Formula; Symmetry; Case; Functional; Remark; Result
bare (110) face of tungsten; -; "reaction HfI4 → HfI3* + I* at a full inhibitor layer of bis(dimethylamino)dimethylsilane (bound by SiMe2(NMe2)2 → SiC4H12N* + C2H6N*; 1.3 per nm²), in-plane cell area 1.48 nm²"; optB88-vdW//r2SCAN+rVV10; "not checked against measurements; the inhibitors move aside, over an unknown barrier"; reaction energy (from the separated reactants to the adsorbed products) -0.71 eV
bare (0001) face of ruthenium; -; "reaction MoO2Cl2 → MoOCl2* + O* at a full inhibitor layer of bis(dimethylamino)dimethylsilane (bound by SiMe2(NMe2)2 → SiC6H17N2* + ½ H2; 1.9 per nm²), supercell area 1.57 nm², p_gas = 10 Pa"; transition-state theory on r2SCAN+rVV10; "not checked against measurements; from a constrained structure, not a true saddle; the adsorbed precursor is ionized, so this holds only at about one per cell; the inhibitors move aside, over an unknown barrier; the product can fall back, so it assumes a further step that takes 1 s; the rate leaves out the wait in a deeper state, so may be far too fast; the top may be a constrained point on the way into the layer; with estimated vibrations"; "log10 of the net rate per site in s⁻¹, ignoring competing reactions (250 °C) 4.2; log10 of the net rate per site in s⁻¹, ignoring competing reactions (400 °C) 3.2; log10 of the net rate per site in s⁻¹, ignoring competing reactions (550 °C) 0.3"
V_C near the interface of SiO₂ on the polar faces of 4H-SiC; -; 5.8 Å into 4H-SiC from interface 2 (C face, (0001̄), 4H-SiC/SiO₂), site bonded to 4 Si; HSE06; "one site in one model; a metastable level; this method missed its lab check"; "transition level above valence band of amorphous SiO2 (-1/-2) 5.10 eV; transition level below conduction band of amorphous SiO2 (-1/-2) 2.37 eV"
the gas-phase reaction WCp2H2 + NH3 → WCpH2(NH2) + CpH; -; -; ωB97M-V//PBE0-D3(BJ); not checked against measurements; "reaction enthalpy at 298 K 200.4 kJ/mol; Gibbs energy of reaction at 298 K and 1 bar 183 kJ/mol; Gibbs energy of reaction at 500 K and 1 bar 171 kJ/mol; Gibbs energy of reaction at 700 K and 1 bar 159 kJ/mol"
reaction 3 Ir(EtCp)(cod)(g) + 5/3 Si3H8(g) → Ir3Si5(s) + 3 cyclo[C(CHCH3)CHCHCHCH](g) + 3 CHCCCH(g) + 6 C2H2(g) + 103/6 H2(g); -; cod: 1,5-cyclooctadiene; ωB97M-V with measured sublimation enthalpies and rev-vdW-DF2's formation energy of the solid; this method missed its lab check; reaction enthalpy at 298 K 24.75 eV
nitrided SiO₂ film on the Si(001) substrate; -; "Si dangling bond (backed by three Si, a centre of the Pb family) (charge 0; spin moment 1 μB; 1.0 Å into the Si from the interface; nearest its centre are Si at 0.0 Å, Si at 2.3 Å and Si at 2.4 Å) in a stack"; PBEsol on HSE06 geometries; "atoms' shifts narrowly missed their lab check; one small model of the interface"; "initial-state Si 2p binding-energy shift caused by the defect (one atom 0.0 Å from the defect's centre) 0.25 eV; initial-state Si 2p binding-energy shift caused by the defect (one atom 2.3 Å from the defect's centre) 0.06 eV; initial-state Si 2p binding-energy shift caused by the defect (mean over 2 atoms 2.4 Å from the defect's centre) 0.05 eV; initial-state O 1s binding-energy shift caused by the defect (one atom 3.2 Å from the defect's centre) 0.05 eV; initial-state O 1s binding-energy shift caused by the defect (one atom 3.3 Å from the defect's centre) 0.03 eV; initial-state N 1s binding-energy shift caused by the defect (one atom 3.4 Å from the defect's centre) 0.01 eV"
amorphous InZnO_x (In/Zn = 1/1); -; "In atom (bonded to 5 O and 1 H; to 5 O without the defect; 2.35 Å from the defect) at an O vacancy holding two H (charge +2; as one H on metal and a hydroxyl; the missing O was bonded to 4 In; nearest metals In at 1.9 Å, In at 2.2 Å, In at 2.3 Å, In at 2.3 Å and Zn at 3.5 Å)"; HSE06 on r2SCAN geometries; "such values missed their lab check, which had only other elements; a learned potential made the glass"; quadrupole coupling C_Q of ¹¹⁵In 171 MHz
amorphous InGaZnO₄; -; "Ga atom (bonded to 4 O; 3.88 Å from the defect) at interstitial H (charge -1; as a hydroxyl; nearest metals Ga at 2.4 Å, Ga at 2.6 Å, Zn at 2.9 Å, In at 2.9 Å and Zn at 3.0 Å)"; r²SCAN; "not checked against measurements; a learned potential made the glass; it may ionize in a larger cell; metals trap two of the electrons, and in HSE06 such forms are almost never as stable as charge +1; includes a lasting rearrangement of the glass; without the cell's charged background, about 0.2 eV higher per unit of positive charge; with the core hole its sign may differ"; "initial-state Ga 1s binding-energy shift (relative to its element's mean in the defect-free film) -0.22 eV; initial-state Ga 1s binding-energy shift (relative to the same atom without the defect) -0.06 eV"
the reaction RhCl3* + Al* → RhCl2* + AlCl* on Rh(111); -; -; rev-vdW-DF2; this method puts whole depositions too far uphill; reaction energy (each species adsorbed separately) -0.83 eV
Ag substituting for Ti in amorphous Ti₃₅Al₁₅N₅₀; -; average over sites; RPBE on r2SCAN geometries; "not checked against measurements; a learned potential made the glass; only 1 site gave a value; sites were chosen for an easy hop of the host's atom"; "binding energy to a neighbouring Ti vacancy (positive if they attract) 0.44 eV; barrier to hop into a neighbouring Ti vacancy 0.68 eV"
amorphous 1:1:2 indium-gallium-zinc oxide; -; "Ga atom (bonded to 4 O; 2.65 Å from the defect) at an O vacancy (charge 0; the missing O was bonded to 1 In, 1 Ga and 2 Zn; nearest metals In at 1.5 Å, Zn at 2.2 Å, Zn at 2.3 Å, Ga at 2.7 Å and Zn at 3.5 Å)"; HSE06 on r2SCAN geometries; "such values missed their lab check; a learned potential made the glass"; quadrupole coupling C_Q of ⁷¹Ga 26.5 MHz
c-indium oxide; -; copper atom occupying an indium lattice site, charge +1, spin 3/2, on the In site with 6 O at a mean 2.18 Å, about C1 symmetry, nucleus: O with 1 Cu at 2.08 Å and 3 In at 2.16 to 2.22 Å, 2.08 Å from the atom with the most spin; HSE06; the ground state is unsure; net p spin on the atom (in its PAW sphere) 0.133 electrons
the gas-phase reaction TaF5 + H2 → TaHF4 + HF; -; -; ωB97M-V//PBE0-D3(BJ); "not checked against measurements; the saddle lies below the separated products"; "activation enthalpy at 298 K (one step, from separated reactants) 148.6 kJ/mol; Gibbs energy of activation at 298 K and 1 bar (one step, from separated reactants) 181 kJ/mol; Gibbs energy of activation at 500 K and 1 bar (one step, from separated reactants) 204 kJ/mol; Gibbs energy of activation at 700 K and 1 bar (one step, from separated reactants) 228 kJ/mol"
isolated neutral Cs–W atom pair; -; lowest-energy state found, with respect to the isolated atoms; scalar-relativistic LDA; not checked against measurements; "interaction energy (0.9 Å apart) 495.3 eV; interaction energy (1 Å apart) 316.1 eV; interaction energy (1.1 Å apart) 204.9 eV"
gaseous WO2Me⁺; -; cation of: methyldioxotungsten; ωB97M-V//ωB97X-D3(BJ); -; ground-state spin multiplicity 1
silicon; Fd3̄m; under (111)[1̄1̄2] shear, all other stress components relaxed; r²SCAN; -; true shear stress (at 21% shear strain) 13.2 GPa
ferroelectric lithium niobate; R3c; interstitial magnesium atom; r²SCAN; -; distance from the Mg atom to its nearest neighbour, O (charge +1) 2.01 Å
splitting of Ge(OH)₃-OGeH₃ (GeO₂ model cluster) at the Ge–O bond by H₂O₂ (its O–O bond remaining unbroken) under aqueous conditions; -; explicit solvation by 3 further H2O, 1 mol dm⁻³ etchant, by an associative mechanism; ωB97M-V/SMD//B3LYP-D4; "this method missed its lab check; the vibrations don't confirm a saddle"; Gibbs energy of the first transition state relative to the separated reactants (Ge-O forms, 25 °C) 47.0 kJ/mol
a free-standing (11-20) film of 6 cation layers cut from α (corundum, R-3c) Al2O3; -; indexed on a 4.8 × 4.8 × 13.0 Å cell, bare; r2SCAN+rVV10; not checked against measurements; "mean bond length in cation layer 1 (counted from the surface, mean of both faces) 1.851 Å; mean bond length in cation layer 2 (counted from the surface, mean of both faces) 1.900 Å; mean bond length in cation layer 3 (counted from the surface, mean of both faces) 1.899 Å"
free-standing HfO₂ slab (parent phase: polar orthorhombic Pca21, orientation: (001), cation layers: 6); -; polar axis c, in-plane lattice relaxed, with areas as cut, with 1 × (OH⁻ added on the positive face and H⁺ added on the negative face) per 26 Å² cell; HSE06 on r2SCAN+rVV10 geometries; "not checked against measurements; sensitive to the arrangement of H; the k-mesh can miss a band edge"; "ionisation energy (polarization's positive face) 7.29 eV; ionisation energy (polarization's negative face) 7.10 eV; electron affinity (polarization's positive face) 2.22 eV; electron affinity (polarization's negative face) 2.03 eV; calculated band gap (counting any surface states) 5.06 eV"
RhAl (CsCl prototype), Σ3 (112)[11̄0] symmetric tilt grain boundary, S on Al site; -; A = 0.87 nm² per solute; r²SCAN; not checked against measurements; segregation energy from a substitutional site in bulk RhAl (negative if bound) (most stable site) -1.37 eV
amorphous 5:1:6 indium-gallium-zinc oxide; -; "O atom (bonded to 3 In; 3.48 Å from the defect) at interstitial H (charge +1; as a hydroxyl; nearest metals Zn at 2.4 Å, Zn at 2.4 Å, In at 2.5 Å, Zn at 2.8 Å and In at 2.9 Å)"; HSE06 on r2SCAN geometries; "such values missed their lab check; a learned potential made the glass"; quadrupole coupling C_Q of ¹⁷O 3.32 MHz
rock-salt titanium nitride; -; molybdenum atom occupying a titanium lattice site; GGA-PBEsol; not checked against measurements; isotropic principal value of the elastic dipole (positive if it expands the crystal) 1.9 eV
tetragonal barium titanate; -; iron atom occupying a barium lattice site; DD-RSH-CAM; "the perfect host is probably unstable at 0 K; this charge state isn't settled"; "distance from the Fe atom to its nearest neighbour, O (charge +2) 1.81 Å; displacement of the Fe atom from the lattice site (charge +2) 1.34 Å; distance from the Fe atom to its nearest neighbour, O (charge +1) 1.93 Å; displacement of the Fe atom from the lattice site (charge +1) 1.19 Å; distance from the Fe atom to its nearest neighbour, O (charge 0) 2.04 Å; displacement of the Fe atom from the lattice site (charge 0) 1.16 Å"
a-SiO₂ (4.1 OH/nm²); -; "C atom (in C3H9HfNO; bonded to 3 H and C) of the adsorbed product of the step (O)2Hf(NEtMe)2* + H2O → (O)2Hf(NEtMe)(OH)* + HNEtMe (earlier: Hf(NEtMe)4 binds at O-H and loses NEtMe as HNEtMe, then the grafted group loses NEtMe as HNEtMe to another O-H), adsorbed at an areal density of 0.69/nm²"; r2SCAN on r2SCAN+rVV10 geometries; "one small patch, and a learned potential made the glass; the surface is metastable, as it has a lower form; the product may have lower forms"; "Bader charge of C (ground state) -0.03 e; Bader charge of C (with the core hole, counting its charge) -1.10 e; adsorbate's gain of Bader electrons with the core hole (which overstates the charge transfer) 0.08"
CCCHCHCHCHCO/Cu(111); -; -; optB88-vdW//rev-vdW-DF2; the same calculation in rev-vdW-DF2 missed its lab check; formation energy (against CH4(g), H2O(g) and H2(g)) 10.49 eV
the gas-phase reaction ZrBr(OMe)3 → ZrBr(OMe)2 + OMe; -; -; ωB97M-V//PBE0-D3(BJ) in PySCF; not checked against measurements; bond dissociation enthalpy at 298 K 469.7 kJ/mol
(001)-oriented SrVO₃/P4mm-BaTiO₃/SrVO₃ heterostructure with VO₂-terminated electrodes under short-circuit boundary conditions; -; 17 cation-containing layers, BaO facing the electrodes, cubic SrVO₃ perovskite strained into registry with the film, atomically abrupt, monodomain; r2SCAN+rVV10; "not checked against measurements; carriers spilled into the film in r2SCAN+rVV10, so barriers and fields reflect a pinned band edge, not the interface"; "out-of-plane zero-field polarization of the structure in the film's middle 27.1 μC/cm²; electric displacement field in the film's middle 26.1 μC/cm²"
one H2S molecule on free-standing monolayer h-BN with a triangular nine-atom hole (six B and three N) whose 9 rim atoms each carry one H; -; at the transition state for passing through; r2SCAN+rVV10; within the noise; "harmonic wavenumber of the guest with the sheet held still (8th highest mode) 95 cm-1; imaginary wavenumber along the path with the sheet held still 41 cm-1"
RuCp2 adsorbed on β-Si3N4(0001) with 6.0 F and 6.0 NH per nm²; -; molecularly adsorbed at 0.67 per nm²; RPBE-D3//r2SCAN+rVV10; not checked against measurements; adsorption energy (negative if bound) -0.47 eV
nitrogen-on-oxygen substitutional defect in amorphous indium-gallium-zinc oxide (In:Ga:Zn molar ratio of 1:4:1); -; O site, d(O–Ga) = 1.85, 1.90, 2.13 Å and d(O–Zn) = 2.20 Å in the defect-free cell; HSE06 (relaxed in HSE06); "a learned potential made the glass; not checked against measurements, and a related check on crystals missed; one site in one model; includes a lasting rearrangement of the glass"; "transition level below conduction band (+1/0) 0.60 eV; transition level above valence band (+1/-1) 2.03 eV; transition level above valence band (+1/0) 2.30 eV"
the aqueous cleavage of the Si-Si bond of SiH2(SiH3)-SiH3 (a cluster model of silicon) by F⁻; -; no further explicit waters, etchant at 1 mol/L; LC-ωPBE-D3(BJ)/SMD//B3LYP-D4; "this method missed its lab check; with so few waters the separated reactants lie too high, so the etchant seems too reactive"; "Gibbs energy of the reactant complex relative to the separated reactants (25 °C) 17.3 kJ/mol; Gibbs energy of the product complex relative to the separated reactants (25 °C) 43.3 kJ/mol"